First-principles data

Crystal & Space group & System & Method & Remark & Result \\
\hline
Sn2SiC & P-6m2 & - & r²SCAN+rVV10 & - & DOS near EF (about ±0.2 eV) 0.359 states/eV per atom; mean Fermi speed 3.861 10⁵ m/s \\
As2SZn4 & No. 156 & - & DFT-PBE & - & DOS near EF (about ±0.2 eV) 0.085 states/eV per atom \\
Co-Pd compound Co2Pd & No. 71 & biaxially strained by +3% in the (001) plane, cell otherwise fixed & DFT-PBE & - & DOS near EF (about ±0.2 eV) 1.217 states/eV per atom; mean Fermi speed 2.751 10⁵ m/s; spin polarization near the Fermi level -76.66 %; maximum local spin moment 1.822 μB \\
AuSb2 (gold antimonide) & No. 225 & - & DFT-PBE & doubtful: the k-mesh, or the interpolation on it, may be too coarse & DOS near EF (about ±0.2 eV) 0.326 states/eV per atom; mean Fermi speed 11.02 10⁵ m/s \\
Sn2Pb5Si (tin lead silicide) & No. 160 & - & SCAN & - & DOS near EF (about ±0.2 eV) 0.200 states/eV per atom \\
Mo-Rh-Co compound MoRhCo2 & No. 156 & - & vdW-DF-cx & - & DOS near EF (about ±0.2 eV) 1.135 states/eV per atom; mean Fermi speed 3.183 10⁵ m/s; spin polarization near the Fermi level -18.90 %; maximum local spin moment 1.552 μB \\
TaCrMoC3 & P3m1 & -1% biaxial strain in the (0001) plane & DFT-PBEsol & - & DOS near EF (about ±0.2 eV) 0.479 states/eV per atom; spin polarization near the Fermi level 3.20 %; maximum local spin moment 1.643 μB \\
Ni-Au-Sn compound NiAuSn8 & No. 21 & biaxial ε∥ = +1.2%, (100) plane & DFT-PBEsol & - & DOS near EF (about ±0.2 eV) 0.404 states/eV per atom; energy difference ΔE with respect to the unstrained lattice 2.610 meV per atom; direction-averaged in-plane stress σip (positive for tension) 1.417 GPa \\
NbP (niobium phosphide) & No. 225 & - & AM05 & doubtful & DOS near EF (about ±0.2 eV) 0.713 states/eV per atom; mean Fermi speed 6.867 10⁵ m/s \\
CdSeSiTe2 & - & 2D sheet, uniaxial strain of +1% in the sheet plane, transverse to the shortest primitive vector & DFT-PBE & doubtful & DOS near EF (about ±0.2 eV) 0.369 states/eV per atom \\
V2TiC3 (vanadium titanium carbide) & No. 164 & - & WC & - & DOS near EF (about ±0.2 eV) 0.444 states/eV per atom \\
Ag & No. 225 & uniaxial ε_[001] = +2%, ε⊥ = 0 & DFT-PBE & - & DOS near EF (about ±0.2 eV) 0.278 states/eV per atom; mean Fermi speed 13.84 10⁵ m/s; energy difference ΔE with respect to the unstrained lattice 1.764 meV per atom; axial stress under uniaxial loading (tensile positive) 2.037 GPa \\
Al4AsSb3 & No. 65 & pressure: 6 GPa & DFT-PBEsol & - & DOS near EF (about ±0.2 eV) 0.434 states/eV per atom \\
Ag3In3Sn2 & Pmm2 & at 2 GPa & TPSS & - & DOS near EF (about ±0.2 eV) 0.359 states/eV per atom \\
CGe3 & No. 156 & - & revTPSS & - & DOS near EF (about ±0.2 eV) 0.169 states/eV per atom \\
NbSe2 (niobium selenide) & - & 2D sheet, uniaxial Δa/a0 = +2% at fixed transverse dimensions, with a the shortest lattice vector & DFT-PBEsol & - & DOS near EF (about ±0.2 eV) 0.878 states/eV per atom; energy difference ΔE with respect to the unstrained lattice 3.271 meV per atom; uniaxial stress (tension positive) 1.757 N/m \\